First-principles data

## clean W(110), Si atom (in F3Si; bonded to 3 F, and to W of the surface) of reacted SiF4 (split into F3Si (on W) and F (on W)), surface coverage 0.88 nm⁻²
r²SCAN+rVV10 results
remark: other products may be lower
shortest Si–F bond length: 1.58 Å
length of the longest silicon–fluorine bond: 1.66 Å
Si–W(surf) bond length: 2.48 Å
height z (z = 0 at the top heavy atom of the adsorbate-free surface): 2.2 Å

## amorphous InGaZnO4, reaction In-O + H2O → In-OH + H-O of one molecule with one In-O bond, at one 2.19 Å bond picked as typical, with the attacked In bonded to 6 O, and the leaving O to 4 In at angles of 108°, 112° and 139° to the bond
transition-state theory on r²SCAN+rVV10 results
remark: not checked against measurements; a learned potential made the glass; other bonds change too; includes the molecule's move from another atom, where it may react more easily; the attacked bond doesn't fully break; no tunnelling or back reaction
log₁₀ A (pre-exponential factor A in s⁻¹, with zero-point correction, 25 °C): 14.6
log₁₀ A (pre-exponential factor A in s⁻¹, with zero-point correction, 400 °C): 13.8
log₁₀ A (pre-exponential factor A in s⁻¹, with zero-point correction, 900 °C): 13.6

## amorphous form of Ga₂O₃, O atom (bonded to 3 Ga; 3.16 Å from the defect) at an O vacancy holding two H (charge +2; as one H on metal and a hydroxyl; the missing O was bonded to 4 Ga; nearest metals Ga at 1.8 Å, Ga at 2.1 Å, Ga at 2.2 Å, Ga at 2.4 Å and Ga at 3.3 Å)
r²SCAN results
remark: such values missed their lab check; a learned potential made the glass
¹⁷O C_Q: 5.80 MHz
EFG tensor asymmetry: 0.16

## amorphous form of In₂O₃, O atom (bonded to 4 In; 3.34 Å from the defect) at an O vacancy (charge 0; the missing O was bonded to 3 In; nearest metals In at 1.8 Å, In at 1.8 Å, In at 2.5 Å, In at 3.4 Å and In at 3.7 Å)
r²SCAN results
remark: not checked against measurements; a learned potential made the glass; with the core hole its sign may differ
initial-state O 1s core-level binding energy shift relative to the O average in the defect-free film: 0.27 eV
initial-state contribution to the O 1s binding energy shift, referenced to the same atom with no defect present: -0.11 eV

## carbon at the coincidence-lattice interface of ruthenium (0001) with the nitrogen-terminated (111) face of TiN, area per solute 1.01 nm², supercell with 16:13 surface cells, rotation angle 13.9°, in-plane strains in TiN of 0.3% and 0.3%
RPBE results
remark: the same calculation in r2SCAN missed its lab check; an idealized interface, with no sites tried inside the TiN
free-surface minus interface segregation energy per solute atom (Rice-Wang, negative = embrittling), with the solute on the TiN fracture surface: -0.60 eV

## α-cristobalite SiO₂(101) with 4.9 single Si-OH groups per nm², reaction O-MoOCl3* + H2S → O-MoOCl2(SH)* + HCl (co-reactant's ligand exchange; following O-H* + MoOCl4 → O-MoOCl3* + HCl; the grafted Mo is bonded to one O of the surface), surface supercell of 1.63 nm²
transition-state theory on rev-vdW-DF2//r²SCAN+rVV10 results
remark: r2SCAN+rVV10 missed its lab check on barriers; the products lie above the transition state
log10 of the rate coefficient in s⁻¹ for crossing the barrier out of the adsorbed state at 300 °C: 8.5
log10 of the rate coefficient in s⁻¹ for crossing the barrier out of the adsorbed state at 400 °C: 9.0

## reaction RuCl₂(CO)₃(g) → RuCl₂(CO)₂(g) + CO(g)
PBE0-D3(BJ)//ωB97X-D3(BJ) results
remark: not checked against measurements
BDE at 0 K: 1.42 eV

## gas-phase ion-pair formation e⁻ + Sn(tBu)(NMe2) → Sn(tBu)⁺ + NMe2⁻ + e⁻
B2GP-PLYP-D3(BJ)//ωB97X-D3(BJ) results
remark: not checked against measurements
0 K thermochemical limit for the reaction: 8.74 eV

## Co monomer on Mo(110) with a quarter of the first-layer atoms replaced by Al
r²SCAN+rVV10 results
remark: this method missed its lab check on metal adatoms; functionals disagree on its spin; the added element's arrangement is assumed
E_ads (vs. isolated atom, negative = bound): -4.106 eV

## P–Pt pair (neutral atoms, isolated), pair energy minus the sum of the isolated-atom energies, lowest state found
scalar-relativistic Hartree-Fock results
remark: not checked against measurements; lacks spin-orbit coupling, which matters here
interaction energy ΔE_int at 1.6 Å: 5.474 eV
interaction energy ΔE_int at 1.8 Å: 0.934 eV
interaction energy ΔE_int at 2 Å: -0.413 eV

## monoclinic zirconium(IV) oxide [P2₁/c], substitutional C on the O site next to substitutional Ge on the Zr site, charge -2, on the O site with 4 Zr at 2.15 to 2.27 Å, atom: Ge with 3 O at 1.82 to 1.93 Å and 1 C at 1.90 Å, part of the defect
PBEsol ΔSCF on r²SCAN geometries results
remark: such values missed their lab check
Ge 2p BE shift referenced to the germanium-on-zirconium defect with charge 0: -1.11 eV

## FE BaTiO₃ (tetragonal, P4mm, (001) orientation) contacted on both sides by VN(001) electrodes shorted together, 17 cation planes thick, ending in BaO, rock-salt VN strained to fit the film, abrupt single-domain model, at the interface that the polarization points toward
r²SCAN+rVV10 results
remark: not checked against measurements
height of the first electrode layer above the film's outermost cations: 2.98 Å
vertical buckling in the electrode's terminating layer at the interface: 0.44 Å
area-normalized Bader charge of the adjacent half-electrode: -1.13 e/nm²
mean Bader charge q_Bader of the film's outermost O: -1.24 e
maximum protrusion of film oxygen beyond the film's outermost cations: -0.14 Å

## 4H-SiC [P63mc], F on C's site next to a vacancy of C, 4H polytype, charge +3, C1 symmetry
r²SCAN results
defect bond length d_F-Si (shortest): 1.835 Å
net spin magnetic moment: 0 μ_B

## gaseous Al(NH2)3, name: triamidoaluminium
ωB97X-D3(BJ) results
stockholder (Hirshfeld) charge on Al: 0.60 e
partial charge carried by each NH₂ moiety in the Hirshfeld scheme: -0.20 e

## indium zinc oxide (amorphous, 1 In per 1 Zn), O atom (neighbours Zn at 1.98 Å (which has 4 O), Zn at 2.00 Å (4 O), Zn at 2.06 Å (4 O), In at 2.17 Å (5 O); 2.73 Å from the defect) at an O vacancy (charge 0; the missing O was bonded to 3 In; nearest metals In at 1.8 Å, In at 1.9 Å, In at 2.7 Å, Zn at 3.0 Å and Zn at 3.3 Å)
LAK ΔSCF on r²SCAN geometries results
remark: not checked against measurements; a learned potential made the glass
O 1s binding energy relative to the average for oxygen in the defect-free film: 0.25 eV

## the gas-phase reaction HfEt(NMe2)3 → HfH(NMe2)3 + C2H4
ωB97M-V//PBE0-D3(BJ) results
remark: not checked against measurements
one-step enthalpic barrier at 298 K: 146.5 kJ mol⁻¹
one-step activation free energy at 298 K and 1 bar: 151 kJ mol⁻¹
one-step activation free energy at 500 K and 1 bar: 153 kJ mol⁻¹
one-step activation free energy at 700 K and 1 bar: 156 kJ mol⁻¹

## Al in place of one Ni atom 3.8 Å below the Ni-terminated δ-Ni2Si(100) surface, axes b < a < c, Al relaxes off the site
rev-vdW-DF2 results
remark: a host atom moved far off its site
Al height above the topmost atoms of the clean surface: -1.75 Å
off-center displacement of Al: 2.06 Å
shortest Al–Ni distance: 2.33 Å
shortest Al–Si distance: 2.48 Å
atoms-in-molecules (AIM) charge of aluminum: 1.90 e
maximum atomic displacement d_max in the host: 1.35 Å

## SrPd₂Si₂ [I4/mmm], at the r2SCAN equilibrium geometry
LAK results
Sharvin conductance per unit area through the (001) plane: 0.631 ×10¹⁵ S/m²
Sharvin conductance per unit area through the (100) plane: 0.687 ×10¹⁵ S/m²
Sharvin conductance per unit area through the (110) plane: 0.663 ×10¹⁵ S/m²
Sharvin conductance per unit area through the (101) plane: 0.691 ×10¹⁵ S/m²
Sharvin conductance per unit area through the (111) plane: 0.678 ×10¹⁵ S/m²

## isolated slab with 5 metal-atom layers built from bulk ferroelectric Pca21 Hf₀.₅Zr₀.₅O₂ in the (010) orientation, polarization along the c axis, alternating Hf/Zr layers, bare surfaces
one-shot HSE06 on r²SCAN+rVV10 orbitals and geometries results
remark: not checked against measurements
γ_surf (mean of both faces): 1.9 J m⁻²
energy above the bulk monoclinic (P21/c) polymorph: 707.1 meV per cation
energy of the parent bulk crystal relative to the bulk monoclinic (P21/c) phase: 66.1 meV per cation

## the reaction cyclo[CH(O)CHCHCHCHCH]* → C6H6* + O* on Ru(10-11)
rev-vdW-DF2 results
remark: this method missed its lab check
activation energy from the adsorbed reactant: 0.46 eV

## AlSb [F-43m], C on Sb's site, charge -1
r²SCAN results
C–Al distance to the 4 nearest Al neighbors: 2.04 Å
radial force constant kr between C and each of its 4 nearest Al neighbours: 6.0 eV/Å²

## SnO₂ (P42/mnm) doped on the Sn site at an atomic ratio Ge/(Ge+Sn) of 6.25% (1.7×10²¹ cm⁻³), periodic dopants in charge state q = 0, undoped lattice parameters from r2SCAN, w/o SOC
HSE06 on r²SCAN geometries results
remark: not checked against measurements
valence-band shift ΔEv relative to the undoped crystal, aligned at the host cores: 0.080 eV
fraction of spectral weight preserved at the valence band edge: 97 %
germanium character of the valence band edge: 0.0 %
conduction-band shift ΔEc relative to the undoped crystal, aligned at the host cores: -0.116 eV
unfolded spectral weight of the conduction band minimum: 99 %
atom-projected weight of Ge at the conduction band edge EC: 4.3 %

## gas-phase oxidative addition Ru(PhEt) + SiH2Cl2 → Ru(SiH2Cl)(PhEt)Cl, PhEt: ethylbenzene
ωB97X-V results
Hirshfeld charge of Ru in the first reactant: 0.20 e

## Cu (copper) [Fm3̄m], freestanding 1.45-nm-thick (111)-oriented thin film, at 300 K, for charge transport in the [12̄1] direction in a slab of 7 atomic planes
PBEsol on rescaled r²SCAN geometries results
remark: not checked against measurements
width-normalized ballistic conductance: 21.2 G₀/nm
ballistic Landauer conductance per cross-sectional area G/A: 1.14 ×10¹⁵ S/m²
Sharvin conductance per unit area relative to the bulk value: 1.00
σ/σ_bulk (same constant τ): 0.967